{"formula": "tetragonal Al4PdGd2Si2", "sg": "#139", "xc": "PBEsol", "magnetization M [μB per atom]": 1.6}
{"formula": "orthorhombic VTiHf2O8", "sg": "#71", "xc": "HSE06", "magnetization M [μB per atom]": 0.1}
{"formula": "monoclinic Gd2Si2O7", "sg": "#12", "xc": "HSE06", "magnetization M [μB per atom]": 1.3}
{"formula": "tetragonal Zn2GeVP4", "sg": "#82", "case": "in the Zn2GeSiP4 lattice", "xc": "PBEsol", "magnetization M [μB per atom]": 0.1}
{"formula": "rhombohedral Cr3Hf4C2N5", "sg": "#160", "xc": "r2SCAN", "magnetization M [μB per atom]": 0.6}
{"formula": "tetragonal Al2Pt3Co", "sg": "#99", "case": "in the CoNi3Al2 lattice", "xc": "PBEsol", "remark": "doubtful", "magnetization M [μB per atom]": 0.1}
{"formula": "tetragonal PdMnLaSb2", "sg": "#129", "xc": "LDA+SOC", "magnetization M [μB per atom]": 0.6}
{"formula": "orthorhombic CrAl2TeO8", "sg": "#65", "xc": "SOGGA11", "magnetization M [μB per atom]": 0.2}
{"formula": "rhombohedral Ru6Co", "sg": "#166", "xc": "r2SCAN", "magnetization M [μB per atom]": 0.3}
{"formula": "cubic GaFeMn6O2", "sg": "#225", "xc": "PBEsol+SOC", "magnetization M [μB per atom]": 2.2}
{"formula": "rhombohedral OsSrF6", "sg": "#148", "case": "in the BaOsF6 lattice", "xc": "PBEsol", "magnetization M [μB per atom]": 0.2}
{"formula": "Ni2FeCo", "sg": "I-4m2", "xc": "LDA", "magnetization M [μB per atom]": 1.3}
{"formula": "rhombohedral ErCsO2", "sg": "#166", "case": "in the CsScO2 lattice", "xc": "r2SCAN", "magnetization M [μB per atom]": 0.8}
{"formula": "trigonal Mn3MgSe2Te2", "sg": "#156", "case": "in the MgZn3Se2Te2 lattice", "xc": "vdW-DF2", "magnetization M [μB per atom]": 1.9}
{"formula": "orthorhombic MnCo3Fe4", "sg": "#47", "xc": "r2SCAN+SOC", "magnetization M [μB per atom]": 2.4}
{"formula": "MnCo3Pd", "sg": "Imm2", "xc": "r2SCAN", "magnetization M [μB per atom]": 1.8}
{"formula": "EuSrTi2O6", "sg": "I-42m", "case": "+1.5% biaxial strain in the (001) plane", "xc": "PBEsol", "magnetization M [μB per atom]": 0.7}
{"formula": "cubic GaMn3", "sg": "#225", "case": "+3% (111) biaxial strain, out-of-plane dimension fixed", "xc": "LDA", "magnetization M [μB per atom]": 0.0, "experiment": "GaMn3 (cubic D0_3, Fm-3m): saturation moment per atom 0.133 μB (film, 300 K, on V-buffered MgO, possible atomic disorder)"}
{"formula": "tetragonal FeP", "sg": "#139", "xc": "LDA", "magnetization M [μB per atom]": 0.0}
{"formula": "CaNi2O4", "sg": "P2/c", "xc": "r2SCAN", "magnetization M [μB per atom]": 0.3}
{"formula": "orthorhombic FeAg3Cs2O4", "sg": "#72", "xc": "PBE+U", "magnetization M [μB per atom]": 0.0}
{"formula": "monoclinic Mn2TiS6", "sg": "#12", "xc": "LDA", "magnetization M [μB per atom]": 0.6}
{"formula": "orthorhombic W3Ti2O12", "sg": "#60", "xc": "HSE06", "magnetization M [μB per atom]": 0.1}
{"formula": "orthorhombic FeMnWReTa4", "sg": "#25", "xc": "HSE06", "magnetization M [μB per atom]": 0.2}